DFT results

Formula & Space group & Method & Remark & Energy of formation [eV/atom] \\
\hline
CsKH2S2 & Pm & vdW-DF3-opt2 & doubtful: it includes the strain energy of another functional's geometry & -0.9 \\
Mn$_{4}$STe$_{3}$ & R3m, rhombohedral & DFT-LDA & not the ground state; doubtful: it includes the strain energy of another functional's geometry & 0.4 \\